Calculated properties

## CaMnOS (Cmc21)
PET-OMat-S (machine-learned potential) results
remark: not the ground state
average volume per atom: 19 Å³ per atom

## (100)-oriented Y4ZnGa3 surface (Imm2), d_slab = 6.0 Å
r²SCAN results
surface energy γ: 1.3 J/m2

## (0001)-oriented Rh2Pt surface (P-3m1), d_slab = 19.9 Å
HSE03+SOC results
density of states within about 0.2 eV of the Fermi energy: 1.152 states/eV per atom

## FrRbMnF5 (Pmmm)
PBEsol results
largest on-site spin moment: 3.282 Bohr magnetons

## (101)-oriented Ti4MoIr5 surface (P4/mmm), d_slab = 8.5 Å
LDA results
remark: doubtful: it includes the strain energy of another functional's geometry
surface energy γ: 3.3 J/m2

## (11-20)-oriented Co3Cu surface (R-3m), d_slab = 4.9 Å
AM05 results
density of states within about 0.2 eV of the Fermi energy: 1.029 states/eV per atom
largest on-site spin moment: 1.828 Bohr magnetons

## cadmium cyanamide (R-3m), Mn on the Cd site, 12.5% Mn-doped
DSH results
calculated widest band gap in the vicinity of the Fermi level: 4.267 eV
calculated E_gap (HOMO-LUMO): 4.267 eV
net μ_spin per cell: 5 Bohr magnetons
largest on-site spin moment: 4.593 Bohr magnetons

## hafnium pentatelluride (Cmcm), Mo on the Hf site, site fraction 1/6
rVV10 results
unit-cell parameter a: 4.010 Å
unit-cell parameter b: 14.67 Å
unit-cell parameter c: 13.92 Å
average bond length at the dopant site (8 nearest neighbors): 2.900 Å
relative change in mean atomic volume: -1.083 %

## RbAg3CdC6N6 (P312), neutral vacancy on the C sublattice, supercell of 34 atoms
r2SCAN+D3(BJ) results
net μ_spin per cell: 2 Bohr magnetons
largest on-site spin moment: 1.555 Bohr magnetons

## (11-20)-oriented MnFe2Co surface (P-6m2), d_slab = 6.1 Å
vdW-DF-C09 results
remark: doubtful
density of states within about 0.2 eV of the Fermi energy: 1.249 states/eV per atom
near-E_F spin polarization: -0.77 %
largest on-site spin moment: 2.691 Bohr magnetons

## AuAgIn (P3m1), neutral Au vacancy (site 2 of 4), 48-atom cell
HSE06 results
remark: doubtful
density of states within about 0.4 eV of the Fermi energy: 0.242 states/eV per atom

## TaNbWMo3 (P21/m), (001) surface, 8.5 Å film
vdW-DF2 results
remark: doubtful: it includes the strain energy of another functional's geometry
surface energy γ: 2.7 J/m2